DFT results

## B2TaNbO8 [I-4m2]
PBEsol results
formation energy: -2.75 eV per atom